Crystal, Case, Method, Remark, Molecular ΔE_ads (negative for binding) [eV]
bare tungsten(110), "(cyclopentadienyl)tris(dimethylamido)hafnium adsorbed on a full inhibitor layer of methanesulfonic acid (bound by MeSO3H → CH3SO3* + ½ H2; 6.1 per nm²), A = 1.48 nm² per cell", optB88-vdW//r2SCAN+rVV10, not checked against measurements, -1.01
OH-terminated amorphous SiO₂ (4.1 OH nm⁻²), "H2O adsorbed on a full inhibitor layer of bis(dimethylamino)dimethylsilane (bound by SiMe2(NMe2)2 + H* → SiC4H12N* + C2H7N; 2.1 per nm²), A = 1.45 nm² per cell", ωB97M-V//r2SCAN+rVV10, r2SCAN+rVV10 missed its lab check on layers' densities and losses; one patch of a glass that a learned potential made; the slab has a lower form, -0.57
clean TiN(100) surface, "MoCl5 adsorbed on a full inhibitor layer of HCOOH (bound by HCOOH → CHO2* + ½ H2; 5.6 per nm²), less one molecule per cell,, A = 1.78 nm² per cell", rev-vdW-DF2//r2SCAN+rVV10, not checked against measurements, -2.09
bare copper(111), "HfCl4 adsorbed on a full inhibitor layer of pyrrole (bound by pyrrole → C4H4N* + ½ H2; 4.0 per nm²), less one molecule per cell,, A = 1.48 nm² per cell", rev-vdW-DF2//r2SCAN+rVV10, "not checked against measurements; the inhibitors move aside, over an unknown barrier", -1.68